First-principles data

r2SCAN shifted to the HSE06 gap gives RhSi2O(PO4)3 (P321) a refractive index at 589 nm (across c) of 1.63 and a refractive index at 589 nm (along c) of 1.65. r2SCAN shifted to the HSE06 gap gives TbAgCr2O8 (I-4m2) a refractive index at 589 nm (across c) of 2.41 and a refractive index at 589 nm (along c) of 2.53. r2SCAN shifted to the HSE06 gap predicts that Sr3SbBO3 (P63/mmc) has a refractive index at 589 nm (across c) of 2.41 and a refractive index at 589 nm (along c) of 2.35. r2SCAN+U shifted to the HSE06 gap predicts that weberite-type Ag2ZnFeF7 has a refractive index at 589 nm (along a) of 1.66, a refractive index at 589 nm (along b) of 1.69 and a refractive index at 589 nm (along c) of 1.69. r2SCAN+rVV10 shifted to the HSE06 gap gives Na2SrThBr8 (P2/m) a refractive index at 589 nm (at 37° from a) of 1.78, a refractive index at 589 nm (along b) of 1.81 and a refractive index at 589 nm (at 39° from c) of 1.82. r2SCAN+rVV10 shifted to the HSE06 gap predicts that Rb3CeAc2S6 (C2/m) has a refractive index at 589 nm (perpendicular to the ab plane) of 1.93, a refractive index at 589 nm (along b) of 2.02 and a refractive index at 589 nm (along a) of 2.02. r2SCAN+rVV10 shifted to the HSE06 gap gives AmIBr (Pnma) a refractive index at 589 nm (along a) of 2.44, a refractive index at 589 nm (along b) of 2.48 and a refractive index at 589 nm (along c) of 2.43. r2SCAN shifted to the HSE06 gap gives AgTiO(PO4) (Pna21) a refractive index at 589 nm (along a) of 1.94, a refractive index at 589 nm (along b) of 1.96 and a refractive index at 589 nm (along c) of 1.98. r2SCAN+rVV10 shifted to the HSE06 gap gives Cs2Ti2S9 (R3) a refractive index at 589 nm (across c) of 2.46 and a refractive index at 589 nm (along c) of 2.96. r2SCAN+rVV10 shifted to the HSE06 gap gives NH4SmHP3O10 (P-1) a refractive index at 589 nm (at 40° from b) of 1.61, a refractive index at 589 nm (at 28° from a) of 1.63 and a refractive index at 589 nm (at 44° from c) of 1.63. r2SCAN shifted to the HSE06 gap predicts that AgNb(PO4)2 (C2/m) has a refractive index at 589 nm (along b) of 1.83, a refractive index at 589 nm (at 42° from a) of 1.85 and a refractive index at 589 nm (at 33° from c) of 1.88. r2SCAN+rVV10 shifted to the HSE06 gap gives Cs3AcV2S8 (P-3m1) a refractive index at 589 nm (across c) of 2.67 and a refractive index at 589 nm (along c) of 2.64. r2SCAN shifted to the HSE06 gap gives Tl2PaF7 (C2/c) a refractive index at 589 nm (along c) of 1.80, a refractive index at 589 nm (along b) of 1.85 and a refractive index at 589 nm (perpendicular to the bc plane) of 1.85. r2SCAN shifted to the HSE06 gap predicts that Ga2S3 (P21/c) has a refractive index at 589 nm (along b) of 2.29, a refractive index at 589 nm (nearly perpendicular to the bc plane) of 2.36 and a refractive index at 589 nm (at 3° from c) of 2.41. r2SCAN+rVV10 shifted to the HSE06 gap gives CsKRhCl6 (P312) a refractive index at 589 nm (across c) of 2.00 and a refractive index at 589 nm (along c) of 2.43. r2SCAN+rVV10 shifted to the HSE06 gap gives C10H8CdN2O4S (P-421m) a refractive index at 589 nm (across c) of 1.70 and a refractive index at 589 nm (along c) of 1.96. r2SCAN shifted to the HSE06 gap + spin-orbit coupling predicts that LuInI6 (C2) has a refractive index at 589 nm (nearly perpendicular to the ab plane) of 2.34, a refractive index at 589 nm (at 3° from a) of 2.49 and a refractive index at 589 nm (along b) of 2.50. r2SCAN shifted to the HSE06 gap gives FeP4 (C2/c) a refractive index at 589 nm (along b) of 3.91, a refractive index at 589 nm (at 7° from a) of 3.93 and a refractive index at 589 nm (nearly perpendicular to the ab plane) of 4.50. r2SCAN+rVV10 shifted to the HSE06 gap predicts that Al2GeBr8 (C2/m) has a refractive index at 589 nm (along b) of 1.94, a refractive index at 589 nm (at 31° from c) of 2.03 and a refractive index at 589 nm (at 27° from a) of 2.05. r2SCAN+rVV10 shifted to the HSE06 gap predicts that C11H13BrO (P21) has a refractive index at 589 nm (at 46° from a) of 1.66, a refractive index at 589 nm (along b) of 1.72 and a refractive index at 589 nm (at 30° from c) of 1.92. r2SCAN+U shifted to the HSE06 gap predicts that BaCo2Sn2O7 (C2/m) has a refractive index at 589 nm (nearly perpendicular to the ab plane) of 2.08, a refractive index at 589 nm (at 5° from a) of 2.09 and a refractive index at 589 nm (along b) of 2.10. r2SCAN+rVV10 shifted to the HSE06 gap gives C21H14O5 (P-1) a refractive index at 589 nm (at 33° from a) of 1.58, a refractive index at 589 nm (at 32° from c) of 2.04 and a refractive index at 589 nm (at 54° from b) of 2.29. r2SCAN+U+rVV10 shifted to the HSE06 gap predicts that TlMnInBr6 (P-31c) has a refractive index at 589 nm (across c) of 2.05 and a refractive index at 589 nm (along c) of 2.06. r2SCAN shifted to the HSE06 gap gives Zn4V2O9 (P-3c1) a refractive index at 589 nm (across c) of 2.60 and a refractive index at 589 nm (along c) of 2.40. r2SCAN shifted to the HSE06 gap predicts that BaCu2GeS4 (P3121) has a refractive index at 589 nm (across c) of 2.75 and a refractive index at 589 nm (along c) of 2.72. r2SCAN+U shifted to the HSE06 gap gives SrFeO2Br (C2/m) a refractive index at 589 nm (nearly perpendicular to the ab plane) of 1.87, a refractive index at 589 nm (at 44° from b) of 1.99 and a refractive index at 589 nm (at 44° from a) of 2.00. r2SCAN+rVV10 shifted to the HSE06 gap gives SrSn2Cl6·5H2O (C2/c) a refractive index at 589 nm (along b) of 1.87, a refractive index at 589 nm (at 24° from a) of 1.89 and a refractive index at 589 nm (at 50° from c) of 1.91. r2SCAN shifted to the HSE06 gap gives Zn2SiF8 (C2/m) a refractive index at 589 nm (along b) of 1.46, a refractive index at 589 nm (at 36° from a) of 1.47 and a refractive index at 589 nm (at 37° from c) of 1.47. r2SCAN shifted to the HSE06 gap gives In3HfF9 (Cc) a refractive index at 589 nm (at 39° from c) of 1.65, a refractive index at 589 nm (at 21° from a) of 1.83 and a refractive index at 589 nm (along b) of 2.01. r2SCAN+rVV10 shifted to the HSE06 gap gives C8H21Cl2NOPdS2 (P-1) a refractive index at 589 nm (at 28° from a) of 1.71, a refractive index at 589 nm (at 30° from c) of 1.80 and a refractive index at 589 nm (nearly perpendicular to the ac plane) of 1.86. r2SCAN shifted to the HSE06 gap predicts that Ca3Ga2N4 (C2/c) has a refractive index at 589 nm (at 39° from a) of 2.37, a refractive index at 589 nm (at 40° from c) of 2.42 and a refractive index at 589 nm (along b) of 2.45. r2SCAN+U shifted to the HSE06 gap predicts that NaMnPO4 (Cmcm) has a refractive index at 589 nm (along a) of 1.66, a refractive index at 589 nm (along b) of 1.69 and a refractive index at 589 nm (along c) of 1.68. Measurements on NaMnPO4 (natrophilite, Pnma) find a refractive index of 1.684 (at 589 nm, greatest principal value). Measurements on NaMnPO4 (natrophilite, olivine type, Pnma) find a refractive index of 1.671 (at 589 nm, least principal value, natural mineral).